First-principles data

Within HSE, Fr5Br2I3 [C2/m] is found to have a heat of formation of -1.77 eV per atom.
Within r²SCAN+D3(BJ)-ATM+SOC, rhombohedral AlPtCaBa [R3m] is found to have a heat of formation of -0.65 eV per atom.
Within r²SCAN+rVV10, monoclinic CoI2O6 [P21] (remark: doubtful: it includes the strain energy of another functional's geometry) is found to have a heat of formation of -0.66 eV per atom. In the lab, CoI2O6 (phase not stated) shows a formation enthalpy of -0.5991 eV/atom (298.15 K).
Ir7NiSn2Ge2 [Cm] was studied in SevenNet-l3i5 (machine-learned potential), where its heat of formation equals -0.08 eV per atom.
tetragonal Cr2PbBaO8 [I-4] was studied in HSE, where its heat of formation equals -1.82 eV per atom.
orthorhombic Cd2MgSSe2 [Cmc21] was studied in HSE, where its heat of formation equals -1.01 eV per atom.
Within rev-vdW-DF2, monoclinic Pd3Ag5Pt2Nb2 [Cm] (remark: doubtful: it includes the strain energy of another functional's geometry) is found to have a heat of formation of -0.13 eV per atom.
tetragonal Ru2Ti3 [P4/mmm] was studied in rMS-RPBEl (remark: doubtful: it includes the strain energy of another functional's geometry), where its heat of formation equals -0.65 eV per atom.
Within PBEsol+D3, monoclinic Sb2Te5 [C2/m] is found to have a heat of formation of 0.05 eV per atom.
tetragonal CuRh [I41/amd] was studied in mBEEF (remark: doubtful: it includes the strain energy of another functional's geometry), where its heat of formation equals 0.07 eV per atom.
orthorhombic SnSc2MgSi [Pmc21] was studied in HSE (remark: doubtful: it includes the strain energy of another functional's geometry), where its heat of formation equals -0.61 eV per atom.
Within rev-vdW-DF2, a two-dimensional (2D) nanosheet of rhombohedral Hf3SSe2Te3 [R3] (1L) is found to have a heat of formation of -1.05 eV per atom.